Q: What does PBEsol+DMFT give for Mo<sub>2</sub>O<sub>3</sub> (molybdenum sesquioxide) (space group R-3c) (+1.5% axial strain in the [11-20] direction)?
A: The largest lasting moment of a d shell in the paramagnet is 0.063 μB, the largest instantaneous moment of a d shell is 1.628 μB and the mass enhancement of the quasiparticles is 1.145.

Task: estimate the PBEsol+DMFT result for titania-II (space group Pbcn).
Answer: largest lasting moment of a d shell in the paramagnet 0.000 μB and largest instantaneous moment of a d shell 1.156 μB

Q: What does PBEsol+DMFT give for NbVCo2Sb2 (space group P-4m2)?
A: The largest lasting moment of a d shell in the paramagnet is 1.980 μB, the largest instantaneous moment of a d shell is 2.594 μB and the mass enhancement of the quasiparticles is 2.687.

Q: What does PBEsol+DMFT give for full-Heusler MnRh<sub>2</sub>Sb (space group Fm-3m)?
A: The largest lasting moment of a d shell in the paramagnet is 3.925 μB and the largest instantaneous moment of a d shell is 4.019 μB.

Task: estimate the PBEsol+DMFT result for VIrCo (space group P63/mmc).
Answer: largest lasting moment of a d shell in the paramagnet 0.161 μB, largest instantaneous moment of a d shell 1.836 μB and mass enhancement of the quasiparticles 1.274

Task: estimate the PBEsol+DMFT result for Hf3TiC2N2 (space group Pmm2).
Answer: largest lasting moment of a d shell in the paramagnet 0.083 μB, largest instantaneous moment of a d shell 1.499 μB and mass enhancement of the quasiparticles 1.067

Task: estimate the PBEsol+DMFT result for Ba<sub>2</sub>Ni<sub>2</sub>SnSbGe<sub>4</sub> (space group Amm2) (using the Ba<sub>2</sub>Pt<sub>2</sub>SnSbGe<sub>4</sub> cell parameters).
Answer: largest lasting moment of a d shell in the paramagnet 0.048 μB, largest instantaneous moment of a d shell 0.979 μB and mass enhancement of the quasiparticles 1.105

Task: estimate the PBEsol+DMFT result for TaNi2Al3 (space group P4/mmm).
Answer: largest lasting moment of a d shell in the paramagnet 0.040 μB, largest instantaneous moment of a d shell 0.924 μB and mass enhancement of the quasiparticles 1.091